According to optPBE-vdW, CaMg8Pt4Sr2Y in Cm, #8 has a near-Fermi-level density of states (DOS, window half-width ≈ 0.4 eV) of 0.544 states/eV per atom.

According to LDA, bismuth replacing sulfur (Bi_S) in SSe3SnTa in P3m1, #156 (substitution level 1/4) has a near-Fermi-level density of states (DOS, window half-width ≈ 0.4 eV) of 0.349 states/eV per atom.

At the HSE06 level, zinc replacing gallium (Zn_Ga) in AlGaPd in I4mm, #107 (substitution level 1/9) shows a near-Fermi-level density of states (DOS, window half-width ≈ 0.4 eV) of 0.200 states/eV per atom.

At the SCAN+rVV10 level, a neutral Pt-on-Fe antisite (next to 4 Co and 10 Fe) in Fe9Co2Pt in P4/mmm (24-atom cell) shows a near-Fermi-level density of states (DOS, window half-width ≈ 0.4 eV) of 0.500 states/eV per atom, a degree of spin polarisation around E_F of -46.17 %, a net μ_spin per cell of 56.9 Bohr magnetons and a maximum local spin moment of 2.978 Bohr magnetons.

According to GGA-PBEsol, Ca substituting for Mg in Mg2NiAl3 in P63/mmc (8.33% Ca) has a near-Fermi-level density of states (DOS, window half-width ≈ 0.4 eV) of 0.325 states/eV per atom.

At the r2SCAN+D3(BJ)-ATM level, neutral copper on the platinum site (Cu_Pt) (next to 2 Cu and 10 Pt) in CuPt3 in Cmmm, #65 (supercell size: 32 atoms) shows a near-Fermi-level density of states (DOS, window half-width ≈ 0.4 eV) of 0.862 states/eV per atom.

According to HSE06, fluorite-type NiSi2 has a near-Fermi-level density of states (DOS, window half-width ≈ 0.4 eV) of 0.236 states/eV per atom.

At the r²SCAN level, a neutral platinum vacancy defect (Vac_Pt) in AlCuIrPt in F-43m, #216 (supercell size: 32 atoms) shows a near-Fermi-level density of states (DOS, window half-width ≈ 0.4 eV) of 0.428 states/eV per atom.

At the r²SCAN level, AsPt8Sc2 in P4/mmm, #123 shows a near-Fermi-level density of states (DOS, window half-width ≈ 0.4 eV) of 0.393 states/eV per atom.

At the HSEsol level, Mo substituting for Zr (next to 3 Si and 4 Zn) in Zr2ZnSi in C2 (1 in 14) shows a near-Fermi-level density of states (DOS, window half-width ≈ 0.4 eV) of 0.447 states/eV per atom.

At the MS-B86bl level, As2In6N3P in P31m, #157 shows a near-Fermi-level density of states (DOS, window half-width ≈ 0.4 eV) of 0.140 states/eV per atom.

At the r2SCAN+SOC level, a neutral strontium vacancy defect (Vac_Sr) (site 3 of 3) in BaSr3Zn2 in C2/m, #12 (supercell size: 36 atoms) shows a near-Fermi-level density of states (DOS, window half-width ≈ 0.4 eV) of 1.102 states/eV per atom.

According to HSE06, AlCoFe7Nb3 in P3m1, #156 (remark: not the ground state) has a near-Fermi-level density of states (DOS, window half-width ≈ 0.4 eV) of 0.427 states/eV per atom, a degree of spin polarisation around E_F of 24.66 % and a maximum local spin moment of 3.026 Bohr magnetons.

According to r2SCAN+rVV10, zirconium replacing titanium (Zr_Ti) in Pd2TiZn in I4/mmm, #139 (substitution level 1/8) (remark: doubtful: the average over energy may be far from the value at the Fermi level itself, and can even change the other way) has a near-Fermi-level density of states (DOS, window half-width ≈ 0.4 eV) of 0.689 states/eV per atom.

According to HSE06, AsPd2Ru2Sb in P-4m2, #115 has a near-Fermi-level density of states (DOS, window half-width ≈ 0.4 eV) of 0.434 states/eV per atom, a Hill-averaged shear modulus G_H of 60.67 GPa, a Young's modulus (Voigt–Reuss–Hill average) of 164.0 GPa, an energy of mixing ΔE_mix (reference states: RuPdSb and RuPdAs, both in space group F-43m) of 11.00 meV atom⁻¹, a Poisson's ratio (Hill) of 0.351 and a speed of sound (longitudinal, polycrystalline) of 5.134 km/s.

According to LDA, AgPdY2 in Fm-3m, #225 has a near-Fermi-level density of states (DOS, window half-width ≈ 0.4 eV) of 0.742 states/eV per atom.